DFT results

Formula; Symmetry; System; Functional; Remark; CBM effective mass [mₑ]; experiment
monoclinic Mg6BiAs3; Cm; -; DFT (PBEsol); -; 0.06; -
Al4P3As; R3m; -; r2SCAN meta-GGA; -; 0.32; -
TlCl; Fm-3m; -; DFT (PBEsol); -; 0.32; TlCl (CsCl structure, Pm-3m): electron mass 0.56 m_e (polaron mass, R point)
Cs2NaYBr6; Fm-3m; on the lattice of Cs2NaYCl6; TASK; -; 1.07; -
trigonal GaBNP; P3m1; +2.4% biaxial strain in the (0001) plane; DFT (PBE); -; 0.21; -
oldhamite (CaS); -; -; LAK; -; 0.44; -
ZnSiN2; P3m1; -1% biaxial strain in the (10-10) plane; DFT (PBEsol); -; 0.25; -
ilmenite-type MgGeO3; R-3; -; DFT-LDA; -; 0.35; -
rhombohedral MgGeN2; R-3m; +3% biaxial strain in the (0001) plane, other dimensions held; DFT (PBEsol); -; 0.40; -
trigonal Ga2AlP3; P3m1; -; r2SCAN meta-GGA; -; 0.37; -
beta-Li3N; -; -; TASK; -; 0.38; -
zinc-blende BeSe; F-43m; -; DFT (PBEsol); -; 0.34; -
trigonal ordered AlP0.5As0.5; P3m1; +2.4% biaxial strain in the (11-20) plane, other dimensions held; DFT (PBEsol); -; 0.32; -
trigonal GaBPSb; P3m1; +2% biaxial strain in the (0001) plane; PBEsol+D3(BJ); doubtful; 0.27; -
cubic HfNiGe; F-43m; -; PBE+SOC; -; 0.61; -
ZB InP; -; at 8 GPa; SCAN; -; 0.10; InP (cubic, F-43m) at ambient pressure: electron mass 0.08 m_e